DFT results

formula; system; functional; remark; density d [g/cm3]
amorphous Mo80N20; melt-quenched; PBEsol; a learned potential made the glass; 9.68